First-principles data

crystal, space group, method, remark, highest zone-center phonon frequency [cm-1]
rhombohedral BiInO3, "R3c, No. 161", r²SCANh, without LO-TO splitting, 639
Sr3Be4Si4B4O21, P21, DFT-r2SCAN, without LO-TO splitting, 1209
orthorhombic AsKSiTe, "Pca2_1, No. 29", DFT-r2SCAN, without LO-TO splitting, 405
orthorhombic Cs2MgTe2, "Cmc2_1, No. 36", r²SCAN+rVV10, without LO-TO splitting, 227